Within harmonic transition-state theory on optB88-vdW//rev-vdW-DF2, the reaction SiH3Cl* → SiH2Cl* + H* on Ni/Si-terminated NiSi(111) precovered with 1.3 iPr-amd per nm² (1.54 nm² cell, iPr-amd: N,N'-diisopropylacetamidinate) (remark: the same calculation in rev-vdW-DF2 missed its lab check on clean surfaces' barriers; getting through the layer probably has a higher barrier; no saddle, as the path falls straight to the products) is found to have a log10 kb (s⁻¹ per site, unit coverages) at 300 °C of 1.3 and a log10 of the reactive sticking coefficient at 300 °C, neglecting site blocking by the layer of -1.6.
Hf on Al's site next to Hf on Al's site in theta-Al2O3 in C2/m (charge +1, spin 1/2, on the Al site with 6 O at a mean 1.93 Å and the Al site with 6 O at a mean 1.93 Å, about Cs symmetry, nucleus: Al with 6 O at 1.83 to 2.05 Å, 3.15 Å from the atom with the most spin) was studied in HSE06 (remark: the isotropic part lacks core polarization), where its smallest-magnitude principal component of A(²⁷Al) equals 7.64 MHz, its aluminum-27 A-tensor principal value ranked second by magnitude equals 7.68 MHz and its largest-magnitude principal component of A(²⁷Al) equals 9.13 MHz.
A defect pair of a nitrogen-for-carbon substitution and nitrogen in an interstitial position in 4H-silicon carbide (at the h site of C, total magnetic moment 1 μ_B for q = +1 and 0 μ_B for q = 0, metastable configuration for q = +1) was studied in r2SCAN (remark: one charge would lose its carrier to a band; such energies were too low in their lab check), where its vertical emission energy for recombination of a conduction band electron with the defect in charge state +1 equals 2.15 eV and its vertical photoionisation energy for hole release from charge state +1 equals 0.45 eV.
Within r2SCAN, interstitial C near the nitrided SiO2/4H-SiC(11-20) interface (distance 0.9 Å into a-SiO2 from interface 2, bonding: 1 N (q = +2), 1 H + 1 O + 2 Si (q = -2)) (remark: one site in one model; includes a wider rearrangement of the stack; the defect moves or rebonds away from this site; the same calculation in HSE06 missed its lab check) is found to have a U_eff (q = -1) of 0.94 eV.
the aqueous reaction NH3 + Hf(OH)3(OHf(OH)3) → Hf(OH)3(NH2) + Hf(OH)4 (undissociated molecules at 1 mol/L in pure water, no explicit solvent) was studied in LC-ωPBE-D3(BJ)/SMD//B3LYP-D4 (remark: checked against only a few measurements), where its reaction Gibbs energy ΔrG at 25 °C equals 76.0 kJ/mol.
Within r²SCAN+rVV10 on r²SCAN geometries, one impact of a neutral 25 eV Ar atom on hydroxylated monoclinic HfO2(-111), with 2.3 terminal OH, 2.3 bridging OH and 2.3 H2O per nm² (incident along the normal, aimed at a point 0.1 Å from the highest Hf atom, on a line that passes 1.78 Å from O 1.0 Å below the top and 0.10 Å from Hf 2.1 Å below the top, slab at 0 K, at the moment of the greatest force on the projectile) (remark: not checked against measurements; one trajectory, not a mean) is found to have a potential energy V (zero for the slab at rest with the projectile far away) of 19.91 eV.
an O vacancy near the interface of HfO2/SiO2 on Si(001) (3.6 Å into the amorphous HfO2 from interface 3, the second interface of SiO2 with HfO2, at a site bonded to 3 Hf) was studied in HSE06 (remark: one site in one model; shallow levels aren't counted; a lower structure may be missing), where its preferred charge state for a Fermi level at the Si valence-band edge equals 2 e and its defect charge state with the Fermi level at the Si conduction band edge equals 0.00 e.
A defect pair of a nitrogen-for-oxygen substitution and a nitrogen-for-oxygen substitution in MgO (magnesia) in Fm-3m, cubic (charge +1, spin 1/2, about D2h symmetry, nucleus: Mg with 4 O at 1.95 to 2.20 Å and 2 N at 1.97 Å, 1.97 Å from the atom with the most spin, mean of 2 alike) was studied in DD-PBE0 on HSE06 geometries (remark: this charge is never the stable one), where its ²⁵Mg NQCC equals 16.2 MHz and its Voronoi atomic spin population ρ equals -0.003 electrons.
Within PBEsol, the perovskite modification of KNbO3 ((111) film at 0% biaxial strain, space group Cm, pseudocubic axes a ≤ b ≤ c, single domain at 0 K and fixed strain) (remark: the same calculation in r2SCAN+rVV10 missed its lab check; functionals give different space groups; the cell is polar, so this may be a frozen ferroelectric's response) is found to have an average static dielectric constant of 46.4, a static dielectric constant perpendicular to the film of 52.4, a static dielectric constant along a of 54.2, a static permittivity in the b direction of 42.5 and an εc(0) of 42.5.
Within r²SCAN ΔSCF on HSE06 geometries, a Si atom (bonded to 1 O at 1.67 Å, 1 C at 1.86 Å, 1 Si at 2.32 Å and 1 Ge at 2.33 Å; bonded to the added C; 0.7 Å into the Si0.75Ge0.25 from the Si0.75Ge0.25/SiO2 interface at the channel's upper face) at a Si dangling bond (backed by one Ge, one O and one Si) with added CH3 (charge 0; 0.2 Å into the amorphous SiO2 from the Si0.75Ge0.25/SiO2 interface at the channel's upper face) in a stack of HfO2/SiO2 gate stack on Si0.75Ge0.25(001) biaxially strained to Si (remark: atoms' shifts narrowly missed their lab check; one small model of the interface; the alloy is an ordered stand-in; the frozen core made Si's shifts 12% too large in test molecules) is found to have a Si 2p binding energy minus its average over interior sites of the Si0.75Ge0.25 without the defect of 0.94 eV.
one oxygen atom adsorbed on the bare (001) face of β-phase Mo2N was studied in r²SCAN+rVV10 (remark: this method missed its lab check on barriers; the slab's magnetism may be an artefact), where its hopping diffusion barrier E_hop along the lowest-barrier direction equals 0.334 eV and its adatom migration barrier for hopping in the second most favourable direction equals 0.510 eV.
The reaction Al-O + NH3 → Al-NH2 + H-O of one molecule with one Al-O bond in amorphous phase of Al3O3N (one site selected as typical, initial bond length 1.86 Å, attacked Al linked to 5 O and 1 N, leaving-group O to 3 Al at 129° and 140° to the bond being broken) was studied in PBE0-D3(BJ) on r²SCAN+rVV10 geometries (remark: barely checked against measurements; a learned potential made the glass; other bonds change too; probably about 0.2 eV too low, to judge by coupled cluster on molecules; the search is unsure in glasses with a metal), where its energy barrier relative to the most stable pre-reaction complex at the bond equals 1.10 eV.
the HCOOH* → HCOO* + H* step on ruthenium(10-15) carrying 2.4 preadsorbed N,N'-dimethylacetamidinate (Me-amd) ligands per nm² (1.69 nm² cell, Me-amd: N,N'-dimethylacetamidinate) was studied in harmonic transition-state theory on RPBE//rev-vdW-DF2, where its log10 kb (s⁻¹ per site, unit coverages) at 300 °C equals 3.3.
I migration by the interstitial mechanism in W in Pm-3n was studied in r²SCAN+rVV10 + harmonic transition-state theory on rescaled r²SCAN geometries and vibrations (remark: not checked against measurements; the small cell strains the interstitial, raising its energy; the small cell strains the saddle, raising its energy; most of the impurity would be trapped at vacancies, so a measured diffusivity would be lower), where its log₁₀ D (D in m²/s) at 100 °C equals -17.5, its log₁₀ D (D in m²/s) at 400 °C equals -12.8, its log₁₀ D (D in m²/s) at 800 °C equals -10.7, its activation energy for diffusion from the Arrhenius slope at 400 °C equals 0.77 eV and its log10 of the diffusion pre-exponential factor D0 (m²/s) at 400 °C equals -7.0.
interstitial H near the Si(111)/Si3N4 interface (depth of 0.1 Å in amorphous Si3N4 from interface 2, 1 N neighbor(s) in charge state +1, 1 Si neighbor(s) in charge state -1) was studied in r2SCAN (remark: one site in one model; the same calculation in HSE06 missed its lab check), where its +1/0 trap level above the silicon valence band edge equals 0.33 eV and its 0/-1 trap level above the silicon valence band edge equals 0.40 eV.
the elementary reaction SiH3N(CH3)2* → SiH2N(CH3)2* + H* on the Si-terminated (111) surface of C54-phase TiSi2 at a preadsorbed Cl coverage of 10.3 nm⁻² (surface cell area 1.36 nm²) was studied in r²SCAN+rVV10//rev-vdW-DF2 (remark: the same calculation in rev-vdW-DF2 missed its lab check on clean surfaces' barriers; the surface itself rearranges; the layer rearranges into a lower form than its reference; it may split as it lands; the layer has a lower arrangement that the search missed; counts from the reactant's rearranged layer; the top may be too high, as its layer is in a higher form than the reactant's; may include a further rebuilding of the surface), where its activation energy from the adsorbed reactant equals 1.55 eV.
Within binary-encounter-Bethe (BEB) theory on G0W0 levels//ωB97X-D3(BJ), gaseous Sn(acac) (name: (acetylacetonato)tin) (remark: not checked against measurements) is found to have a total EI cross section (50 eV) of 19.3 Å², a total EI cross section (70 eV) of 20.2 Å², a total EI cross section (100 eV) of 19.5 Å², a total EI cross section (200 eV) of 15.4 Å², a total EI cross section (500 eV) of 9.03 Å² and a total EI cross section (1000 eV) of 5.48 Å².
the reaction MoCp(CO)2(NO)* → MoCp(CO)(NO)* + CO* on Mo(321) precovered with 10.8 H per nm² (surface cell area 1.67 nm²) was studied in rev-vdW-DF2 (remark: this method missed its lab check on clean surfaces' barriers), where its Ea,app (from the gas-phase reactant) equals -4.35 eV and its ΔΔE_TS (covered − clean, each vs. gas phase) equals 1.47 eV.
C transport along the Σ11 (332)/[1-10] symmetric tilt grain boundary in face-centred cubic Cu was studied in RPBE (remark: the same calculation in r2SCAN missed its lab check), where its energy of substitutional C relative to the lowest-energy C configuration there equals 0.79 eV and its energy of C in the interstitial position above its ground-state configuration there equals 0.00 eV.
Within rev-vdW-DF2, the band of the Sn-O stretch of OH bonded to Sn (the lower in wavenumber of 2 such; one mode per cell) at the reacting site before the step Sn-O-H* + HfCl4 → Sn-O-HfCl3* + HCl (earlier: SnCl4 binds at O-H and loses Cl as HCl, then H2O replaces the grafted group's Cl with OH, releasing HCl (three times)) on α-cristobalite SiO2(101) with a single-silanol density of 4.9 nm⁻² (cell area 1.6 nm²) (remark: not checked against measurements) is found to have an IR band intensity per simulation cell (electric field along the surface normal) of 0.6 km/mol.
germanium and cerium co-doped Hf0.5Zr0.5O2, monoclinic P21/c polymorph, 6.25% and 6.25% of cation sites respectively (no applied stress, one SQS realization with cell contents Hf14Zr14Ge2Ce2O64) was studied in r2SCAN (remark: not checked against measurements), where its smallest pseudocubic lattice constant equals 5.147 Å, its median of the three pseudocubic lattice parameters equals 5.149 Å and its largest of the three pseudocubic cell lengths equals 5.393 Å.
Within r2SCAN, GaP (F-43m) with Sc on 3.12% of the Ga sites (7.7×10²⁰ cm⁻³) (periodic array of neutral dopants, at the undoped r2SCAN lattice, no spin-orbit coupling) (remark: not checked against measurements) is found to have a dopant-induced VB edge shift (host-core reference) of -0.067 eV, an unfolded weight at the valence band edge Ev of 97 %, a projection of the VBM state onto Sc of 3.4 %, a dopant-induced CB edge shift (host-core reference) of -0.129 eV, an unfolded spectral weight of the conduction band minimum of 71 % and an atom-projected weight of Sc at the conduction band edge EC of 29 %.
Within PBEsol ΔSCF on r²SCAN+rVV10 geometries, a C atom (bonded to 2 O and C, and to O of the surface) of intact adsorbed EtCOOH on bare monoclinic ZrO2(-111) (coverage 0.75 per nm²) (remark: not checked against measurements; at best metastable, as a reacted form is lower; a bond of the surface opens) is found to have a C 1s chemical shift relative to C bonded to 2 O and C in gas-phase EtCOOH of -0.85 eV.
SiMe3Cl adsorbed on bare Ge(111), with adatoms and rest atoms (2×2) (molecular adsorption, coverage 0.60 nm⁻²) was studied in r²SCAN+rVV10 (remark: this method missed its lab check), where its adsorption energy, defined as E(adsorbate/surface) − E(surface) − E(free adsorbate) equals -0.45 eV.